Calculations on orthorhombic BaHN [#63] with DFT (PBEsol) yield a maximum phonon frequency at Γ (simulation cell) of 3164 cm-1.